Q: What does r2SCAN+rVV10 give for C$_{9}$H$_{3}$FMn$_{2}$O$_{6}$ [C2/c, no. 15]?
A: The conduction-band density-of-states effective mass is 5.8 mₑ, the 300 K effective density of conduction-band states N$_{C}$ is 3.5e+20 cm⁻³, the energy separation to the next conduction band of the same spin is 0.00 eV, the m$_{h}$ is 6.5 mₑ, the hole DOS mass m$_{dh}$ is 7.6 mₑ and the effective valence band density of states (300 K) is 5.3e+20 cm⁻³.

Q: What does DFT-r2SCAN give for TlH$_{3}$F$_{4}$ [R-3c, no. 167]?
A: The conduction-band density-of-states effective mass is 1.5 mₑ, the 300 K effective density of conduction-band states N$_{C}$ is 4.8e+19 cm⁻³, the energy offset of the second conduction band from the first is 0.43 eV, the m$_{h}$ is 1.8 mₑ, the hole DOS mass m$_{dh}$ is 1.8 mₑ and the effective valence band density of states (300 K) is 6.1e+19 cm⁻³.

Task: estimate the r2SCAN+U result for Li$_{5}$Mn$_{3}$Fe$_{2}$O$_{10}$ [P-1, no. 2].
Answer: conduction-band density-of-states effective mass 8.4 mₑ, 300 K effective density of conduction-band states N$_{C}$ 6.1e+20 cm⁻³, energy separation to the next conduction band of the same spin 0.15 eV, m$_{h}$ 14 mₑ, hole DOS mass m$_{dh}$ 15 mₑ and effective valence band density of states (300 K) 1.5e+21 cm⁻³

Q: What does DFT-r2SCAN give for KAg$_{3}$F$_{4}$ [Pm-3n, no. 223]?
A: The conduction-band density-of-states effective mass is 0.53 mₑ, the 300 K effective density of conduction-band states N$_{C}$ is 9.8e+18 cm⁻³, the energy offset of the second conduction band from the first is 3.01 eV, the m$_{h}$ is 4.9 mₑ, the hole DOS mass m$_{dh}$ is 22 mₑ and the effective valence band density of states (300 K) is 2.5e+21 cm⁻³.

Q: What does DFT-r2SCAN give for Na2Al2Si3O10·3H2O [Cc]?
A: The conduction-band density-of-states effective mass is 0.51 mₑ, the 300 K effective density of conduction-band states N$_{C}$ is 9.1e+18 cm⁻³, the energy offset of the second conduction band from the first is 1.65 eV, the m$_{h}$ is 5.6 mₑ, the hole DOS mass m$_{dh}$ is 8.5 mₑ and the effective valence band density of states (300 K) is 6.2e+20 cm⁻³.

Task: estimate the DFT-r2SCAN result for LiLaPdSn [F-43m, no. 216].
Answer: conduction-band density-of-states effective mass 2.6 mₑ, 300 K effective density of conduction-band states N$_{C}$ 1e+20 cm⁻³, energy offset of the second conduction band from the first 1.56 eV, m$_{h}$ 0.25 mₑ, hole DOS mass m$_{dh}$ 1.4 mₑ and effective valence band density of states (300 K) 4.3e+19 cm⁻³

Q: What does r2SCAN+U give for Ra$_{2}$CeTaO$_{6}$ [C2/m, no. 12]?
A: The conduction-band density-of-states effective mass is 1.3 mₑ, the 300 K effective density of conduction-band states N$_{C}$ is 3.8e+19 cm⁻³, the energy separation to the next conduction band of the same spin is 0.01 eV, the energy separation to the opposite-spin conduction band minimum is 0.09 eV, the hole DOS mass m$_{dh}$ is 33 mₑ and the effective valence band density of states (300 K) is 4.8e+21 cm⁻³.

Q: What does DFT-r2SCAN give for KMg$_{2}$Cl$_{5}$ [Cmcm, no. 63]?
A: The conduction-band density-of-states effective mass is 0.43 mₑ, the 300 K effective density of conduction-band states N$_{C}$ is 7.1e+18 cm⁻³, the energy offset of the second conduction band from the first is 0.62 eV, the m$_{h}$ is 1.6 mₑ, the hole DOS mass m$_{dh}$ is 6.2 mₑ and the effective valence band density of states (300 K) is 3.8e+20 cm⁻³.